| formula | symmetry | functional | remark | result |
|---|---|---|---|---|
| Cs1 Rb1 Se1 | P4/nmm | TASK | doubtful | hole mass (harmonic mean over directions) 2.646 m_e |
| Ag2 C6 Cu1 K3 | C2/m | PBEsol | doubtful: it relaxed to a cell whose proportions differ from the given one's by over 8% | hole mass (harmonic mean over directions) 1.124 m_e; shear modulus (Hill average) 16.68 GPa; Young's modulus (Hill average) 42.93 GPa; highest zone-centre vibration of the computed cell 1975 cm⁻¹; energy of mixing from KCuC2 and KAgC2 in the P4/mmm structure 0.931 meV/atom; Poisson's ratio (Hill average) 0.287 |
| Cs2 Mg1 Se6 Y2 Zn1 | Amm2 | PBEsol | - | hole mass (harmonic mean over directions) 0.504 m_e; shear modulus (Hill average) 15.35 GPa; Young's modulus (Hill average) 38.25 GPa; highest zone-centre vibration of the computed cell 336.0 cm⁻¹; energy of mixing from CsYZnSe3 and CsYMgSe3 in the Cmcm structure 0.869 meV/atom; Poisson's ratio (Hill average) 0.246 |
| Hg1 Pt1 S2 | P3m1 | SCAN+rVV10 | - | hole mass (harmonic mean over directions) 0.557 m_e |
| As1 Mg2 P3 Sn2 | C2 | PBEsol | - | hole mass (harmonic mean over directions) 0.228 m_e; shear modulus (Hill average) 24.66 GPa; Young's modulus (Hill average) 64.77 GPa; Poisson's ratio (Hill average) 0.313; longitudinal speed of sound in a polycrystal 4.950 km/s |
| Mo2S3Te | Pm | r2SCAN+rVV10 | - | hole mass (harmonic mean over directions) 0.954 m_e |
| Hg1 Mg1 Te2 | I-42d | r2SCAN | - | hole mass (harmonic mean over directions) 0.267 m_e |
| Hg1 I4 Pb2 | C2/m | PBEsol | - | hole mass (harmonic mean over directions) 0.644 m_e; shear modulus (Hill average) 3.26 GPa; Young's modulus (Hill average) 8.18 GPa; Poisson's ratio (Hill average) 0.254; longitudinal speed of sound in a polycrystal 1.320 km/s |